Simulation summary

We ran r2SCAN on r2SCAN+rVV10 geometries on an O atom (bonded to H and C; donating an H bond to O) of intact adsorbed CF3COOH on clean (0001) face of Al<sub>2</sub>O<sub>3</sub> in the alpha phase (adsorbed at a surface density of 0.73 × 10¹⁴ per cm²) (remark: at best metastable, as a reacted form is lower; a bond of the surface opens) and found that its O Bader charge (ground state) is -1.25 e, its Bader charge on O in the core-hole state, including the charge of the hole is -0.73 e and its screening electrons gained by the adsorbate with the core hole (Bader count, which overstates charge transfer) is 0.25. We ran r2SCAN on r2SCAN+rVV10 geometries on a surface O atom (bonded to H and 2 Hf; donating an H bond to O; 0.7 Å below the surface's top heavy atom; one of 4 alike) of hydroxylated monoclinic HfO2(001), with 7.6 bridging OH per nm² and found that its O Bader charge (ground state) is -1.36 e and its Bader charge on O in the core-hole state, including the charge of the hole is -0.83 e. We ran DFT (r2SCAN) on a sulfur atom occupying an oxygen lattice site next to a gallium atom occupying a silicon lattice site (SO–GaSi) in alpha-quartz silicon dioxide (P3<sub>2</sub>21) (charge state +1) and found that its net Bader charge of one oxygen atom located 3.3 Å from the centre of the defect is -1.63 e, its net Bader charge of one oxygen atom located 3.4 Å from the centre of the defect is -1.62 e, its net Bader charge of one silicon atom located 3.7 Å from the centre of the defect is 3.25 e, its ⟨q<sub>Bader</sub>⟩ over 2 O atoms at 4.0 Å from the defect centre is -1.62 e, its net Bader charge of one silicon atom located 4.2 Å from the centre of the defect is 3.25 e and its net Bader charge of one oxygen atom located 4.2 Å from the centre of the defect is -1.63 e. When Ag on Ga's site in InGaZnO4 (P2/m) (Ga and Zn ordered in rows, charge 0, atom: O with 1 Ag at 1.99 Å and 3 In at 2.23 to 2.26 Å, 2.0 Å from the defect) is calculated with DFT (r2SCAN), the net Bader charge on O in the ground state is -1.12 e and the Δq<sub>Bader</sub>(O) relative to the pristine bulk is 0.18 e.